Simulation summary

[PBEsol on HSE06 geometries] 4H-SiC (P63mc), Co on Si's site, 4H polytype, charge -1, spin 2, on the hexagonal site of Si, about Cs symmetry, nucleus: Co with 4 C at 1.98 to 2.00 Å, part of the defect and with the most spin (remark: the ground state is unsure; not a gapped ground state in this method): spin density integrated over the atom's Voronoi cell = 2.442 electrons